DFT results

formula; system; theory; remark; result
amorphous phase of InGaZnO4 (270 K/ps quench); Ga atom (bonded to 4 O at 1.80 to 1.88 Å), defect-free, quenched sample 5; r²SCAN; "such values missed their lab check; a learned potential made the glass"; "quadrupole coupling C_Q of ⁷¹Ga 13.9 MHz; field-gradient asymmetry η 0.68"
amorphous Ga2O3; "Ga atom (bonded to 4 O; 3.78 Å from the defect) at an O vacancy (charge 0; the missing O was bonded to 3 Ga; nearest metals Ga at 1.6 Å, Ga at 1.6 Å, Ga at 3.0 Å, Ga at 3.1 Å and Ga at 3.8 Å)"; HSE06 on r2SCAN geometries; "such values missed their lab check; a learned potential made the glass"; quadrupole coupling C_Q of ⁷¹Ga -14.9 MHz
a-InGaO (In:Ga = 3:1); "Ga atom (neighbours O at 1.81, 1.84 and 1.85 Å; H at 1.58 Å; nearest metal In at 3.01 Å; 1.58 Å from the defect) at an O vacancy holding two H (charge +2; as one H on metal and a hydroxyl; the missing O was bonded to 1 In and 2 Ga; nearest metals Ga at 1.7 Å, Ga at 2.2 Å, In at 2.4 Å, In at 3.2 Å and Ga at 3.4 Å)"; r²SCAN; "such values missed their lab check; a learned potential made the glass; includes a lasting rearrangement of the glass"; "quadrupole coupling C_Q of ⁷¹Ga -11.6 MHz; field-gradient asymmetry η 0.81"
amorphous In-Ga-Zn oxide (In:Ga:Zn = 1:3:2); "Ga atom (bonded to 4 O; 3.50 Å from the defect) at an O vacancy holding one H (charge +1; as H on metal; the missing O was bonded to 3 Ga; nearest metals Ga at 1.7 Å, Ga at 2.0 Å, Ga at 2.2 Å, Ga at 3.5 Å and Ga at 3.5 Å)"; HSE06 on r2SCAN geometries; "such values missed their lab check; a learned potential made the glass; the sign means little, as η is near 1"; quadrupole coupling C_Q of ⁷¹Ga 19.4 MHz